C5 Y8 [No. 12], (31-1) surface plane
functional: DFT (r2SCAN)
remark: perhaps lowered by a distortion
surface energy: 1.4 J/m²

YWN3 [C2/c], (010) surface
functional: DFT (r2SCAN)
surface energy: 1.3 J/m²

La3 Pt4 Zn4 [No. 71], (001) surface plane
functional: DFT (r2SCAN)
surface energy: 1.2 J/m²

Nb3 Si2 [No. 127], (211) surface plane
functional: DFT (r2SCAN)
surface energy: 2.1 J/m²

Y2SiS [Cmcm], (010) surface
functional: DFT (r2SCAN)
surface energy: 0.6 J/m²

Cu2MgSnS4 [I-4], (110) surface
functional: DFT (r2SCAN)
surface energy: 0.8 J/m²

As1 Se15 Zn16 [No. 8], (021) surface plane
functional: DFT (r2SCAN)
surface energy: 0.4 J/m²

C4 Nb3 Ti1 [No. 65], (010) surface plane
functional: DFT (LDA)
surface energy: 1.9 J/m²

Al2 C3 Cr5 [No. 166], (10-11) surface plane
functional: DFT (r2SCAN)
surface energy: 2.0 J/m²

orthorhombic beryllium silicon nitride, (110) surface plane
functional: DFT (r2SCAN)
remark: may be polar
surface energy: 2.7 J/m²

Ir1 Mo1 Ta2 [No. 131], (110) surface plane
functional: DFT (r2SCAN)
surface energy: 3.0 J/m²

Pd5 Te1 [No. 12], (111) surface plane
functional: DFT (r2SCAN)
surface energy: 1.2 J/m²

ZnTi5N6 [C2/m], (131) surface
functional: DFT (r2SCAN)
surface energy: 1.3 J/m²

Al4 Ba1 Ni1 [No. 63], (010) surface plane, spin-paired calculation
functional: DFT (r2SCAN)
remark: perhaps lowered by a distortion
surface energy: 0.5 J/m²

O6 Rh1 Sc3 [No. 148], (0001) surface plane
functional: DFT (r2SCAN)
surface energy: 1.6 J/m²

C3 Nb2 Ti2 [No. 12], (001) surface plane
functional: DFT (r2SCAN)
surface energy: 2.6 J/m²

C2 Nb2 Zr1 [No. 71], (001) surface plane
functional: DFT (r2SCAN)
surface energy: 2.7 J/m²

Mn3 Pd7 [No. 12], (100) surface plane
functional: DFT (r2SCAN)
surface energy: 1.7 J/m²

AuBi2 [Pa-3], (210) surface
functional: DFT (r2SCAN)
surface energy: 0.5 J/m²

Hf1 O3 Ra1 [No. 221], (211) surface plane
functional: DFT (r2SCAN)
surface energy: 1.4 J/m²

Cd1 Mg2 S2 Se1 [No. 36], (100) surface plane
functional: r²SCAN+rVV10
surface energy: 0.6 J/m²

Ga1 Si7 Ti4 [No. 119], (110) surface plane
functional: DFT (r2SCAN)
surface energy: 1.8 J/m²

AgCuIn2Te4 [I-4], (110) surface
functional: r²SCAN+rVV10
surface energy: 0.4 J/m²

C2 N2 S1 [No. 64], (112) surface plane
functional: r²SCAN+rVV10
surface energy: 0.1 J/m²